Task: estimate the r²SCAN result for NiPd2Zn3 (P-3m1).
Answer: bare conduction-electron plasma energy E_p 6.37 eV, lowest plasmon energy 13.08 eV, localised surface plasmon Q factor (−ε_1/ε_2) for 633 nm light 0.35, solar-weighted absorptance of an optically thick sample 33 %, daylight transmittance of a 10 nm film 31 % and width of the hyperbolic region 0.00 eV

Q: What does r²SCAN give for Al3ScTh2 (P63/mmc)?
A: The magnitude of C_Q(Sc) is 2.44 MHz, the highest nuclear quadrupole resonance frequency of scandium is 0.523 MHz, the Al-site V_zz is -2.11 ×10²¹ V/m², the aluminum electric field gradient (EFG) asymmetry parameter is 0.20, the magnitude of C_Q(Al) is 7.48 MHz and the highest nuclear quadrupole resonance frequency of aluminum is 2.23 MHz.